a-Ga-Zn-O (cation ratio Ga:Zn = 1:5), O atom (bonded to 1 Ga and 3 Zn; 2.83 Å from the defect) at interstitial H (charge -1; as H on metal; nearest metals Zn at 1.7 Å, Zn at 1.8 Å, Zn at 2.6 Å, Zn at 3.3 Å and Zn at 3.3 Å) by LAK on r²SCAN geometries (remark: such values missed their lab check; a learned potential made the glass; usually not the lowest form at this charge) => ¹⁷O QCC (C_Q) 2.79 MHz